Task: estimate the DFT (PBEsol) result for Co1 Ni4 Pd1 (C2/m) (+3% uniaxial strain along [100]).
Answer: net spin moment 0.78 μ_B/atom

Task: estimate the HSE06 hybrid DFT result for Co1 Mo6 Ta2 (C2/m).
Answer: net spin moment 0.27 μ_B/atom

Task: estimate the DFT (PBEsol) result for Au1 Ge1 Sm1 (Cmc2_1) (-2% biaxial strain in the (0001) plane).
Answer: net spin moment 0.00 μ_B/atom

Task: estimate the r2SCAN meta-GGA result for Fe1 Ga2 Ti2 (P4/mbm) (remark: doubtful).
Answer: net spin moment 0.24 μ_B/atom